1. H2InBr5 in P1: optB88-vdW formation energy per atom -0.7 eV atom⁻¹
2. TaCo2Al in P4/mmm: DFT-HSE06 (remark: doubtful: it includes the strain energy of another functional's geometry) formation energy per atom -0.2 eV atom⁻¹
3. TiPtTe4 in P-3m1: BEEF-vdW formation energy per atom -0.5 eV atom⁻¹
4. Hf3N in P6_322: MS-B86bl formation energy per atom -0.9 eV atom⁻¹
5. WMn2Pt in P4/mmm: TM (remark: doubtful) formation energy per atom -0.1 eV atom⁻¹
6. InAl2GaAsBi3 in Pm: PET-MAD-S 1.6 (machine-learned potential) formation energy per atom -0.1 eV atom⁻¹
7. Al6N2P2SbAs in P1: PET-MAD-S 1.6 (machine-learned potential) formation energy per atom -0.7 eV atom⁻¹
8. HfZrS2Te2 in Cm: DFT (LDA) (remark: doubtful: it includes the strain energy of another functional's geometry) formation energy per atom -1.3 eV atom⁻¹
9. ZnNi4AlP in P4/mmm: DFT-PBEsol formation energy per atom -0.5 eV atom⁻¹
10. Ba3CaAg4Sn4 in C2: rev-vdW-DF2 (remark: doubtful: it includes the strain energy of another functional's geometry) formation energy per atom -0.5 eV atom⁻¹
11. HfPtS3Se in Cm: r2SCAN+rVV10 formation energy per atom -1.1 eV atom⁻¹
12. Mg3Ir2RhAl3 in P-62m: DFT-PBEsol formation energy per atom -0.5 eV atom⁻¹